First-principles data

LAK predicts that CSi9 [Imm2] has a computed minimum direct energy gap of 0.301 eV. DFT (r2SCAN) gives Mo2SiSn3 [Fmm2] a volumetric mass density of 8.204 g cm⁻³, a mean nearest-neighbour (NN) spacing of 2.777 angstrom, an a of 5.356 angstrom, a b of 9.195 angstrom, a c-axis length of 9.471 angstrom and an average distance from the Si site to its 15 nearest neighbors of 3.212 angstrom. DFT (LDA) gives Al3AsP2 [I-4m2] ((001)-plane biaxial strain: +0.5%) a computed VBM–CBM gap of 1.4 eV. r2SCAN0 gives Rb2MnCl5Br [I4mm] a magnetic moment per atom of 0.3 Bohr magnetons per atom. PET-OMAD-S (machine-learned potential) gives BeCdSn2As4 [I-4] a modulus of rigidity (Hill average) of 27.81 GPa, an isotropic Young's modulus in the Voigt–Reuss–Hill (VRH) scheme of 71.94 GPa, a C11 of 81.45 GPa, a C12 of 46.12 GPa, a C13 of 45.36 GPa and a C33 of 85.16 GPa. MACE-MPA-0 (machine-learned potential) predicts that PScZr [P4/nmm] has a C44 of 58.90 GPa, an isotropic Poisson ratio (VRH) of 0.280, a polycrystalline longitudinal sound velocity of 6.095 km s⁻¹, a S-wave velocity of the polycrystalline material of 3.371 km s⁻¹ and a θ_D^el of 421.9 K. DFT (r2SCAN) gives AgAlSe2 [P-4m2] ((001)-plane biaxial strain: -1.5%) a lowest q = 0 optical phonon frequency ν_opt (minus sign if imaginary) of 46.75 1/cm, an average κ_L at room temperature of 1.521 W/(m·K), a phonon thermal conductivity perpendicular to the c-axis at room temperature of 1.832 W/(m·K), a lattice thermal conductivity parallel to c (300 K) of 0.898 W/(m·K) and an average lattice thermal conductivity of the isotopically pure crystal at room temperature of 1.528 W/(m·K). LAK predicts that TiAl3-type InPd3 [I4/mmm] (+0.75% axial strain in the [110] direction) has a near-Fermi-level density of states (DOS, window half-width ≈ 0.2 eV) of 0.336 states/eV per atom and an avg. Fermi velocity v_F of 7.800 10⁵ m/s.